DFT results

Calculations on Ga$_3$AlP$_3$Sb (R3m, #160) (on the lattice of Ga3AlP3As) with DFT-r2SCAN yield a lowest zone-center optical phonon frequency (negative if imaginary) of 45.95 cm⁻¹.
Calculations on V$_5$Zn (Cmmm, #65) (on the lattice of V5Au) with DFT-PBEsol yield a lowest zone-center optical phonon frequency (negative if imaginary) of 119.4 cm⁻¹.
Calculations on HgCd2Sn2Te5 (Imm2) (on the lattice of HgPb2Sn2Te5) with PET-OMAD-S (machine-learned potential) yield a lowest zone-center optical phonon frequency (negative if imaginary) of 13.20 cm⁻¹.
With PET-MAD-S 1.6 (machine-learned potential), we obtain for Na$_2$CaZnF$_6$ (Fm-3m, #225) a lowest zone-center optical phonon frequency (negative if imaginary) of -136.3 cm⁻¹.
With DFT-PBEsol, we obtain for CaPtCN (P4/nmm, #129) a lowest zone-center optical phonon frequency (negative if imaginary) of -104.9 cm⁻¹.
Calculations on Ba2Ag2In (Immm) with PET-MAD-S 1.6 (machine-learned potential) yield a lowest zone-center optical phonon frequency (negative if imaginary) of 56.78 cm⁻¹.
Calculations on CaGe (Cmcm, #63) (+3% biaxial strain in the (001) plane) with DFT-r2SCAN yield a lowest zone-center optical phonon frequency (negative if imaginary) of 76.26 cm⁻¹.
With PET-OMat-S (machine-learned potential), we obtain for Ta$_5$Mo (C2/m, #12) a lowest zone-center optical phonon frequency (negative if imaginary) of 99.47 cm⁻¹.
With DFT-HSE06, we obtain for MgAg$_2$Cu (I4/mmm, #139) (-1.2% biaxial strain in the (110) plane) a lowest zone-center optical phonon frequency (negative if imaginary) of 88.86 cm⁻¹.
Calculations on MgZrPdAg (F-43m, #216) with DFT-PBEsol yield a lowest zone-center optical phonon frequency (negative if imaginary) of 81.42 cm⁻¹, a λ of 0.692 and an electron mean free path λ (300 K) of 2.813 nm.
Calculations on CdHg3O4 (Pm) (-2% biaxial strain in the (010) plane) with HSE06+D3(BJ) yield a lowest zone-center optical phonon frequency (negative if imaginary) of -87.11 cm⁻¹.
Calculations on ordered ZnSe$_{0.8}$Te$_{0.2}$ (I-4m2, #119) (+2% biaxial strain in the (100) plane, other dimensions held) with Stillinger-Weber (force field) yield a lowest zone-center optical phonon frequency (negative if imaginary) of 57.34 cm⁻¹.
With DFT-PBEsol, we obtain for lanthanum cobaltite (Imma, #74) a lowest zone-center optical phonon frequency (negative if imaginary) of 66.77 cm⁻¹.
Calculations on tritin tetroxide (Pbam, #55) with DFT-r2SCAN yield a lowest zone-center optical phonon frequency (negative if imaginary) of 55.23 cm⁻¹, an average lattice thermal conductivity at room temperature of 6.569 W/(m K) and a lattice thermal conductivity (κ$_{xx}$ + κ$_{yy}$ + κ$_{zz}$)/3 at room temperature with one isotope per element of 6.684 W/(m K).
With DFT-HSE06, we obtain for KIrS$_2$ (R3m, #160) (-1.5% uniaxial strain along [0001]) a lowest zone-center optical phonon frequency (negative if imaginary) of 107.8 cm⁻¹.
Calculations on LaInSi$_2$ (P-3m1, #164) (-1.5% biaxial strain in the (11-20) plane) with DFT-PBEsol yield a lowest zone-center optical phonon frequency (negative if imaginary) of 61.97 cm⁻¹.